Formula & Space group & Method & D$_{calc}$ [g/cc] & Energy relative to the most stable decomposition products [meV atom⁻¹] & Cohesive energy E$_{c}$ [eV per atom] \\
\hline
trigonal HfNiSe$_{2}$ & P3m1 & DFT-r2SCAN & 7.30 & 127 & 5.06 \\